First-principles data

formula & system & functional & remark & result \\
\hline
AlF3(a) → AlF2(a) + F(a) on the W(110) facet & - & harmonic transition-state theory on r²SCAN+rVV10//rev-vdW-DF2 & the same calculation in rev-vdW-DF2 missed its lab check on barriers & log10 of the rate constant of the forward reaction in s⁻¹ at 200 °C 6.3; log10 of the rate constant of the forward reaction in s⁻¹ at 300 °C 7.5; log10 of the rate constant of the forward reaction in s⁻¹ at 400 °C 8.2; base-10 logarithm of the per-site reverse rate constant in s⁻¹ at 300 °C and unit coverages 11.1; base-10 logarithm of the reactive sticking coefficient at 300 °C 0.0 \\
Al,Gd-codoped t-ZrO2 (P42/nmc) with 6.25% Al and 6.25% Gd on the cation sublattice and 3.12% of O sites vacant for charge compensation & stress-free, one quasi-random Zr28Al2Gd2O62 cell & r²SCAN+rVV10 & not checked against measurements & shortest lattice parameter of the pseudocubic cell 5.080 Å; intermediate pseudocubic lattice constant 5.123 Å; pseudocubic long-axis length 5.134 Å \\